We ran B3LYP-D4/C-PCM on the first intermediate in the aqueous cleavage of the Si-N bond of Si(NHSiH3)2(OH)-NHSiH3 (a cluster model of silicon nitride) by NH2O⁻ (3 further explicit waters, etchant at 1 mol/L, associative path; at this point: adduct) and found that its internuclear distance of the scissile Si–N bond to the leaving group is 1.829 Å.

We ran B3LYP-D4/C-PCM on the first saddle point on the pathway for aqueous-phase Si–N cleavage by HF in a Si(NH<sub>2</sub>)<sub>2</sub>F–NHSiH<sub>3</sub> cluster representing silicon nitride (no further explicit waters, etchant at 1 mol/L, associative path; at this point: Si-F forms and H transfer) and found that its internuclear distance of the scissile Si–N bond to the leaving group is 1.818 Å, its modulus of the imaginary frequency ω<sub>i</sub> is 177 cm^-1, its Si-F distance (forming bond) is 2.575 Å and its ∠(forming bond, bond to LG) is 65 deg.

We ran B3LYP-D4/C-PCM on the second intermediate in the aqueous cleavage of the Si-N bond of Si(NH2)2F-NHSiH3 (a cluster model of silicon nitride) by acid hydrolysis with H3O⁺ (6 further explicit waters, etchant at 1 mol/L, associative path; at this point: adduct) and found that its internuclear distance of the scissile Si–N bond to the leaving group is 1.728 Å, its d(Si–O) of the new bond is 1.690 Å and its bond angle between the newly attached and departing groups is 119 deg.

We ran B3LYP-D4/C-PCM on the first intermediate in the aqueous cleavage of the Si-N bond of Si(NH2)3-N(CH3)2 (a cluster model of SiCN) by water (helped by H3PO4) (3 further explicit waters, etchant at 1 mol/L, associative path; at this point: adduct) and found that its internuclear distance of the scissile Si–N bond to the leaving group is 2.001 Å, its d(Si–O) of the new bond is 1.658 Å and its bond angle between the newly attached and departing groups is 86 deg.

When the sixth intermediate in the aqueous cleavage of the Si-N bond of Si(NH2)2F-NHSiH3 (a cluster model of silicon nitride) by water (helped by NH4⁺) (3 further explicit waters, etchant at 1 mol/L, associative path; at this point: adduct) is calculated with B3LYP-D4/C-PCM, the internuclear distance of the scissile Si–N bond to the leaving group is 1.967 Å.

We ran B3LYP-D4/C-PCM on the fourth intermediate in the aqueous cleavage of the Si-N bond of Si(NH2)2(OH)-NHSiH3 (a cluster model of silicon nitride) by acid hydrolysis with H3O⁺ (3 further explicit waters, etchant at 1 mol/L, associative path; at this point: adduct) and found that its internuclear distance of the scissile Si–N bond to the leaving group is 1.987 Å.

We ran B3LYP-D4/C-PCM on the first transition state in the aqueous cleavage of the Si-N bond of Si(NHSiH3)2(NH2)-NH2 (a cluster model of silicon nitride) by acid hydrolysis with H3O⁺ (3 further explicit waters, etchant at 1 mol/L, associative path; at this point: Si-O forms) (remark: the vibrations don't confirm a saddle) and found that its internuclear distance of the scissile Si–N bond to the leaving group is 1.720 Å, its modulus of the imaginary frequency ω<sub>i</sub> is 28 cm^-1, its Si-O distance (forming bond) is 2.603 Å and its ∠(forming bond, bond to LG) is 81 deg.

We ran B3LYP-D4/C-PCM on the intermediate in the aqueous cleavage of the Si-N bond of Si(OSi(OH)3)(OH)2-NHSiH3 (a cluster model of nitride with silica on it) by HF (3 further explicit waters, etchant at 1 mol/L, associative path; at this point: adduct) and found that its internuclear distance of the scissile Si–N bond to the leaving group is 1.967 Å, its d(Si–F) of the new bond is 1.729 Å and its bond angle between the newly attached and departing groups is 177 deg.

We ran B3LYP-D4/C-PCM on the third transition state in the aqueous cleavage of the Si-N bond of Si(NH2)2-NH in the ring Si(NH2)2NH(SiH2NH)2 (a cluster model of silicon nitride) by OH⁻ (3 further explicit waters, etchant at 1 mol/L, associative path; at this point: H transfer) and found that its internuclear distance of the scissile Si–N bond to the leaving group is 1.914 Å and its modulus of the imaginary frequency ω<sub>i</sub> is 669 cm^-1.

When the third intermediate in the aqueous cleavage of the Si-N bond of Si(NH2)2F-NHSiH3 (a cluster model of silicon nitride) by water (helped by NH4⁺) (3 further explicit waters, etchant at 1 mol/L, associative path; at this point: adduct) is calculated with B3LYP-D4/C-PCM, the internuclear distance of the scissile Si–N bond to the leaving group is 1.732 Å, the d(Si–O) of the new bond is 1.693 Å and the bond angle between the newly attached and departing groups is 119 deg.

We ran ωB97X-D3(BJ) on the product complex of the gas-phase reaction Si(CH3)3(N(CH3)2) + Si(OH)3(Si(OH)3) → Si(CH3)3(Si(OH)3) + Si(OH)3(N(CH3)2) (singlet; second reactant: a molecular model of an oxygen vacancy, which is an Si-Si bond; surface modeled: silica) and found that its Si–N separation for the bond created by the reaction is 1.72 Å and its Mayer bond order of the Si–N bond formed in the reaction is 1.05.

We ran B3LYP-D4/C-PCM on the first transition state in the aqueous cleavage of the Si-N bond of Si(NH2)3-NH2 (a cluster model of silicon nitride) by water (helped by F⁻) (3 further explicit waters, etchant at 1 mol/L, associative path; at this point: Si-O forms) and found that its internuclear distance of the scissile Si–N bond to the leaving group is 1.841 Å, its modulus of the imaginary frequency ω<sub>i</sub> is 115 cm^-1, its Si-O distance (forming bond) is 2.698 Å and its ∠(forming bond, bond to LG) is 73 deg.